Q: What does r2SCAN give for a Zn₂Mg₃(100) slab (space group Immm) (4.4 Å film)?
A: The mean distance to the closest neighbouring atom is 2.744 Å, the distance between the top and bottom atomic planes of the slab is 2.442 Å and the shortest interatomic contact is 2.664 Å.

Task: estimate the r2SCAN result for an Ir₃Ba₂O₈(110) slab (space group C2/m) (11.1 Å film).
Answer: mean distance to the closest neighbouring atom 2.053 Å, distance between the top and bottom atomic planes of the slab 9.960 Å and shortest interatomic contact 1.802 Å

Task: estimate the r2SCAN result for a CuRu₃Ta₂Ti₂(11-20) slab (space group R3m) (6.6 Å film).
Answer: mean distance to the closest neighbouring atom 2.593 Å, distance between the top and bottom atomic planes of the slab 4.554 Å and shortest interatomic contact 2.475 Å

Q: What does r2SCAN give for a Sn₂Mg₅(010) slab (space group Ibam) (14.1 Å film)?
A: The mean distance to the closest neighbouring atom is 2.945 Å, the distance between the top and bottom atomic planes of the slab is 13.41 Å and the shortest interatomic contact is 2.912 Å.